GaGeO3 in No. 162; Boltzmann equation in r2SCAN; ratio of coherence conductivity κc to total lattice thermal conductivity κL at room temperature (BTE with the r2SCAN functional): 1.59 %; r2SCAN Boltzmann-transport lattice thermal conductivity anisotropy (highest/lowest direction) at room temperature: 1.49; minimum over directions of the r2SCAN lattice thermal conductivity (LTC) at room temperature: 20.09 W m-1 K-1; mean fractional phonon linewidth at room temperature from r²SCAN Boltzmann transport calculations: 1.28 %; BTE-calculated mean phonon thermal conductivity κph at room temperature using the r²SCAN functional: 26.67 W m-1 K-1
InAsTe3 in No. 11; Boltzmann equation in r2SCAN+rVV10; ratio of coherence conductivity κc to total lattice thermal conductivity κL at room temperature (BTE with the r2SCAN functional): 17.55 %; mean phonon Γ/ω (r2SCAN+vdW, 300 K): 5.0 %